Calculated properties

Q: What does r²SCAN+rVV10 give for the reaction RuO4 → RuO3(Cl)* + O* (insertion of its Ru=O into the surface's bond to Cl, with what it took from the surface in brackets, in which further bonds part too) on Cu(100) surface with a c(2×2) half layer of Cl in fourfold hollows (1.01 nm² cell) (remark: the saddle may be that of another motion)?
A: The Bader net atomic charge of the reacting Cl at the saddle point is -0.56 e, the Bader net atomic charge of the reacting Ru at the saddle point is 2.12 e and the Bader net atomic charge of the reacting O at the saddle point is -0.97 e.